Computed values

Task: estimate the PBE0-D3(BJ)//ωB97X-D3(BJ) result for the gas-phase dissociative ionization e⁻ + GaMe(dmae) → GaMe + dmae⁺ (rearranged) + 2 e⁻ (dmae: 2-dimethylaminoethoxo) (remark: not checked against measurements).
Answer: 0 K thermochemical threshold energy 7.75 eV

Task: estimate the r²SCAN-D4//ωB97X-D3(BJ) result for the reaction TiClBr3(g) + e⁻ → TiClBr2⁺(g) + Br⁻(g) + e⁻ (remark: not checked against measurements).
Answer: 0 K thermochemical threshold energy 8.66 eV

Q: What does B2GP-PLYP-D3(BJ)//ωB97X-D3(BJ) give for the gas-phase dissociative ionization e⁻ + CF3CH2CHF2 → CHF2CH2CF2⁺ + F + 2 e⁻ (parent molecule: 1,1,1,3,3-pentafluoropropane) (remark: this method's mean absolute error is over its lab check's limit)?
A: The 0 K thermochemical threshold energy is 13.29 eV.

Q: What does ωB97M-V//ωB97X-D3(BJ) give for the gas-phase dissociative ionization e⁻ + SiEt3 → SiEt2 + C2H5⁺ + 2 e⁻ (remark: not checked against measurements)?
A: The 0 K thermochemical threshold energy is 10.39 eV.